DFT results

| Formula | Symmetry | System | Theory | Remark | Surface energy [J/m2] |
|---|---|---|---|---|---|
| beryllium diphosphide(001) surface | C2/c, No. 15 | film 3.7 angstroms in thickness | r2SCAN meta-GGA | - | 1.5 |
| Tl2HgGeTe4(100) surface | I-42m, No. 121 | film 8.3 angstroms in thickness | HSE06 hybrid DFT | - | 0.1 |
| ScTi2Ga4 | I4/mmm | (101) surface, 4.2 Å film | r2SCAN meta-GGA | - | 1.5 |
| MgLaCuGa2 | I-4m2 | (100) surface, 8.5 Å film | DFT (PBEsol) | - | 1.2 |
| SrRhZn(110) surface | Pnma, No. 62 | film 7.7 angstroms in thickness | DFT (PBEsol) | - | 1.0 |
| YFeF6(001) surface | Fm-3m, No. 225 | film 8.2 angstroms in thickness | HISS | doubtful: it includes the strain energy of another functional's geometry | 0.6 |
| AgCuSn(100) surface | I4/mmm, No. 139 | film 6.2 angstroms in thickness | r2SCAN meta-GGA | doubtful: it includes the strain energy of another functional's geometry | 0.8 |
| HfIn2(001) surface | I41/amd, No. 141 | film 6.7 angstroms in thickness | HSE06 hybrid DFT | doubtful: it includes the strain energy of another functional's geometry | 1.3 |
| ZrNb2MoN4 | P3m1 | (11-20) surface, 4.5 Å film | HSE06 hybrid DFT | doubtful: it includes the strain energy of another functional's geometry | 2.2 |
| NbRu2Fe(110) surface | P4/mmm, No. 123 | film 8.8 angstroms in thickness | mBEEF | doubtful: it includes the strain energy of another functional's geometry | 2.3 |
| ScRu2P2(100) surface | I4/mmm, No. 139 | film 7.9 angstroms in thickness | HSE06 hybrid DFT | doubtful: it includes the strain energy of another functional's geometry | 2.2 |
| Al2SiSe(110) surface | I-42d, No. 122 | film 4.0 angstroms in thickness | MS-PBEl | doubtful: it includes the strain energy of another functional's geometry | 0.6 |
| Li2NbF6(10-10) surface | P-31m, No. 162 | film 8.6 angstroms in thickness | PET-MAD-S 1.6 (machine-learned potential) | - | 0.4 |
| HfPd2Cu(110) surface | P4/mmm, No. 123 | film 4.7 angstroms in thickness | PET-OMat-S (machine-learned potential) | - | 1.3 |
| NiCuZnAl(110) surface | P4mm, No. 99 | film 8.2 angstroms in thickness | r2SCAN-L | doubtful: it includes the strain energy of another functional's geometry | 1.3 |
| VW8 | I4/mmm | (100) surface, 14.1 Å film | r2SCAN+rVV10 | - | 4.7 |
| CoCr2Se4(110) surface | C2/m, No. 12 | film 3.4 angstroms in thickness | DFT (PBEsol) | doubtful | 0.6 |
| TaMoN2 | P-3m1 | (11-20) surface, 8.6 Å film | WC | doubtful: it includes the strain energy of another functional's geometry | 2.7 |
| Y3Sb2Te(10-10) surface | P-3m1, No. 164 | film 11.2 angstroms in thickness | r2SCAN meta-GGA | - | 1.4 |
| Mg2HfO4(110) surface | C2/m, No. 12 | film 12.6 angstroms in thickness | HSE06 hybrid DFT | - | 1.5 |
| MgNb2S4 | Pnnm | (001) surface, 8.4 Å film | r2SCAN meta-GGA | - | 1.6 |
| WRu5(10-10) surface | P-62m, No. 189 | film 8.2 angstroms in thickness | r2SCAN+rVV10 | - | 3.8 |
| full-Heusler Sr2AuBi(110) surface | - | film 11.1 angstroms in thickness | DFT (PBEsol) | - | 0.5 |
| ScHfRuCo(110) surface | F-43m, No. 216 | film 4.4 angstroms in thickness | r2SCAN meta-GGA | - | 2.1 |